Within AM05, ordered K₂.₅Rb₀.₅TeF (I4/mmm) (remark: doubtful: it includes the strain energy of another functional's geometry) is found to have a ΔE_mix vs. Pm-3m Rb₃TeF and Pm-3m K₃TeF of 3.943 meV/atom.